Calculated properties

r²SCAN+rVV10 gives a Mo atom (in Cl3HMoO2; bonded to 2 O and 3 Cl, and to O of the surface) of the adsorbed product of the step O-MoCl4* + H2O2 → O-MoCl3(OOH)* + HCl (earlier: MoCl5 binds at O-H and loses Cl as HCl) on hydroxylated α-cristobalite SiO2(101) (single silanols, 4.9 OH/nm²) (coverage 0.61 per nm²) (remark: the product may have lower forms) a smallest bond length d(Mo–O) of 1.90 Å, a longest Mo-O bond distance of 2.18 Å, a smallest bond length d(Mo–Cl) of 2.26 Å, a longest Mo-Cl bond distance of 2.44 Å, a length of the Mo-O bond to the substrate of 1.83 Å and a vertical distance above the highest heavy atom of the adsorbate-free surface of 1.4 Å.